Calculated properties

- NaCa3B8C12 (Pmm2): r2SCAN net moment 0.00 μB/atom
- Ta2Mo4C3N3 (P-62m), spin-orbit: if heavy: the Boltzmann equation for a metal (on r2SCAN's electron-phonon coupling, with PBEsol's spin-orbit correction) phonon-limited resistivity at 300 K in r2SCAN, with any correction for spin-orbit coupling 14.41 μΩ cm, phonon-limited resistivity at 300 K along the best direction in r2SCAN, with any correction for spin-orbit coupling 14.09 μΩ cm, ratio of the highest to the lowest resistivity by direction in r2SCAN, with any correction for spin-orbit coupling 1.03, mean free path of electrons at 300 K in r2SCAN, with any correction for spin-orbit coupling 21.2 nm, Drude lifetime of the electrons at 300 K in r2SCAN, with any correction for spin-orbit coupling 39.8 fs, resistivity at 300 K of a square wire 8 nm wide in r2SCAN, with any correction for spin-orbit coupling 25.0 μΩ cm
- Rb21Ge5O4 (I-4): PBEsol volume 56.8 Å³/atom
- Ba2N (R-3m): optB86b-vdW net moment 0.00 μB/atom
- Li2BaY4Te6 (P3m1): r2SCAN energy of formation -1.52 eV/atom
- Na2S3 (C2/c): DD-r2SCANH excess of the least direct gap over the band gap by DD-r2SCANH 0.06 eV
- RbZnIn2P3 (Ama2): r2SCAN computed band gap 0.77 eV
- CdZnAs4 (F222), temperature: 300: Boltzmann equation in r2SCAN+rVV10 mean lattice thermal conductivity at 300 K by the Boltzmann equation in r2SCAN 3.76 W/(m K), lattice thermal conductivity in r2SCAN with dispersion forces at 300 K in the worst direction 3.06 W/(m K), ratio of the lattice thermal conductivity in r2SCAN with dispersion forces at 300 K in the best direction to that in the worst 1.6, mean width of the phonons, as a share of their frequency, in r2SCAN with dispersion forces at 300 K 2.0 %, share of the lattice thermal conductivity that is tunnelling between modes at 300 K by the Boltzmann equation in r2SCAN 2.59 %
- CdSn2O5 (Cmcm), wavelength: 355, thickness: 2000, diameter: 80, bias: 5, gap: HSE06, bands: semilocal: a photodiode's simulation (drift-diffusion, with HSE06's gap and AMSET on r2SCAN's bands) photodiode bandwidth 7.62 GHz, quantum efficiency at 355 nm 100 %, bandwidth-efficiency product 7.62 GHz, saturation current density 604.3 A/cm²
- Cs2NaCdBiTe (Pmc21): HSE06 with spin-orbit coupling band gap with spin-orbit coupling in HSE06 0.61 eV, spin splitting at the valence edge in HSE06 276 meV, linear coefficient of the valence edge's spin splitting in HSE06 3.18 eV Å, share of Rashba's pattern in the valence edge's spins in HSE06 51 %, share of the valence edge's spins on one axis in HSE06 100 %, overall share of the valence edge's spins on one axis in HSE06 99 %
- Y3Ni3InSb2 (Imm2), (100) face, non-spin-polarized: r2SCAN surface energy 1.22 J/m2
- TiRe4N3 (P-6m2), (0001) surface: r2SCAN surface energy 1.49 J/m2